Simulation summary

Q: What does r2SCAN give for HLuS [P6̄m2, #187]?
A: The density ρ is 8.232 g/cc, the mean NN distance is 2.329 angstrom, the a-axis lattice constant is 3.638 angstrom, the lattice parameter c is 3.661 angstrom and the average Lu-site bond length (3 nearest neighbors) is 2.100 angstrom.

Task: estimate the r2SCAN result for Ni [Pm-3n].
Answer: density ρ 9.072 g/cc, mean NN distance 2.272 angstrom, a-axis lattice constant 4.413 angstrom and average first-shell bond length around the Ni site 2.543 angstrom
In experiments on Ni (α), the density is 8.9 g/cm³ (293 K).